Calculated properties

DFT (r2SCAN) run on amorphous phase of InGaZnO₄ (3 K/ps quench), In atom (with a share of the trapped electrons; neighbours O at 2.06, 2.12, 2.46 and 2.51 Å; nearest metal In at 2.96 Å; 1.78 Å from the defect) at an O vacancy (charge 0; the missing O was bonded to 2 In and 1 Zn; nearest metals In at 1.8 Å, In at 1.9 Å, Zn at 2.0 Å, Ga at 3.0 Å and Zn at 3.4 Å) (remark: a learned potential made the glass) finished: gain of s electrons in the atom's sphere (relative to the same atom without the defect) = 0.10